First-principles data

LAK run on KLaNbTiO6 [F-43m] finished: volume = 12.8 A^3/atom
PET-OMat-S (machine-learned potential) run on Ti-Ta-Ru-Cu compound TiTaRuCu [P4mm] finished: elastic stiffness coefficient c44 = 77.73 GPa, ν_H = 0.334, aggregate compressional wave velocity V_P = 5.101 km s⁻¹, shear sound speed (polycrystalline) = 2.548 km s⁻¹, θ_D from elastic constants = 344.9 K
rigid-ion Morse (force field) run on Li8GeO6 [R-3], -0.8% biaxial strain in the (0001) plane finished: E_strained − E_unstrained = 0.838 meV per atom, mean in-plane normal stress in the tension-positive convention = -2.061 GPa
PBE+D3(BJ) run on GaAl2BN4 [Pmm2] finished: lattice parameter along the a axis = 3.004 Å, b = 5.900 Å, unit-cell edge length c = 5.278 Å, mass density = 3.382 g/cm3, ⟨d_NN⟩ = 1.676 Å
PW91 run on SrCd3F8 [Pm-3m], at 2 GPa finished: volume = 14.1 A^3/atom
PET-OMAD-S (machine-learned potential) run on indium aluminum selenide InAlSe3 [R-3] finished: ΔH_f = -0.63 eV/atom
WC run on In-Au compound InAu3 [Fm-3m] (remark: doubtful) finished: mean Fermi speed = 13.33 10⁵ m/s
DFT (LDA) run on scandium aluminum nitride Sc2AlN3 [P-3m1] finished: computed E_gap = 0.20 eV
DFT-PBEsol run on silver niobium selenide Ag3NbSe4 [P-42m] finished: volume = 24.7 A^3/atom
DFT-PBEsol run on Hf3Si3N8 [P-6] finished: mass density = 6.431 g/cm3, ⟨d_NN⟩ = 1.832 Å, lattice parameter along the a axis = 8.323 Å, unit-cell edge length c = 3.150 Å, average Hf-site bond length (4 nearest neighbors) = 2.021 Å
DFT-PBEsol run on lead zirconium titanium oxide Pb3ZrTi2O9 [Pm] (remark: doubtful) finished: hole eff. mass (directional harmonic avg.) = 0.508 mₑ
LAK run on HfTi2N3 [P-3m1] finished: density of states within about 0.2 eV of the Fermi energy = 0.348 states/eV per atom
PET-OMat-S (machine-learned potential) run on ordered CdS0.8Se0.2 [Cm] (remark: without LO-TO splitting) finished: maximum zone-center phonon frequency (no LO-TO splitting) = 276 1/cm
PBE+U run on K2Mn3Ge5O14 [P-1] finished: lattice parameter along the a axis = 6.266 Å, b = 7.243 Å, unit-cell edge length c = 8.089 Å
DFT-r2SCAN run on PtNi2GeSi2 [Pmm2] finished: volume = 13.1 A^3/atom
DFT (LDA) run on ordered Sn0.5Ge0.25Si0.25 [P3m1], +2% uniaxial strain along [0001] finished: volume = 27.7 A^3/atom